[r²SCAN] tetragonal AuPd5As (space group #123): atomic volume = 16.0 Å^3/atom
[PBEsol+DMFT] monoclinic TaRhO4 (space group #13): largest paramagnetic-state d-shell local moment at long times = 0.010 μ_B, instantaneous d-shell moment (maximum over sites) = 0.995 μ_B
[PET-OMat-S (machine-learned potential)] Hf4N3 (space group R3m), Ti substituting for Hf (site 2 of 4), 1 in 16: ΔE_sub = 0.00 eV
[r²SCAN] hexagonal Co2NiGe2 (space group #187), Ni-site Au, 1/6 substitution (remark: not the ground state): electronic density of states near the Fermi level (within about 0.4 eV) = 0.537 states/eV per atom, DOS spin polarization near EF = -37.29 %, cell spin magnetic moment = 16.8 μ_B, largest atomic spin magnetic moment = 1.792 μ_B
[GGA-PBEsol] tetragonal Cu8Y3PrP8 (space group #107): mass density = 6.319 g/cm^3, average nearest-neighbour interatomic distance = 2.440 Å, unit-cell edge length a = 5.743 Å, c-axis lattice parameter = 18.54 Å, Y–neighbour distance averaged over the 18 closest atoms = 3.128 Å, Pr–neighbour distance averaged over the 18 closest atoms = 3.138 Å
[GGA-PBEsol] hexagonal La5Si3O (space group #193), O-site F, 1/4 substitution: electronic density of states near the Fermi level (within about 0.4 eV) = 0.734 states/eV per atom
[HSE06] RaWF6 (space group R-3m), (11-20) surface, 11.4 Å film (remark: doubtful: the result may owe much to the strain of another method's geometry): EA = 4.15 eV
[HSE06+D3] monoclinic Hf2TeSeH2I2 (space group #6): atomic volume = 21.6 Å^3/atom
[HSE06] cubic Po3Se (space group #229): theoretical E_gap = 0.00 eV
[GGA-PBEsol] hexagonal Ga2Cu3Y (space group #194): electronic density of states near the Fermi level (within about 0.4 eV) = 0.438 states/eV per atom
[r²SCAN] trigonal diniobium carbide (Nb2C) (space group #164): electronic density of states near the Fermi level (within about 0.4 eV) = 0.398 states/eV per atom
[PET-OMat-S (machine-learned potential)] tetragonal Pd3NiRh8Ti4 (space group #139): atomic volume = 14.2 Å^3/atom
[r²SCAN] trigonal ordered Zr0.5Ti1.5CS (space group #156), neutral missing C atom (next to 6 Ti), simulation box of 32 atoms: electronic density of states near the Fermi level (within about 0.4 eV) = 0.428 states/eV per atom
[r²SCAN] In2AsSb (space group P4/nmm): ΔHf = -0.06 eV per atom
[r²SCAN] rhombohedral Cu3Pd3Pt (space group #148), (0001) face, d_slab = 8.7 Å: vacuum work function = 5.23 eV
[HSE12] rhombohedral Mo6Ta (space group #148), (11-20) face, d_slab = 17.6 Å (remark: doubtful: it includes the strain energy of another functional's geometry): γ_surf = 3.63 J/m^2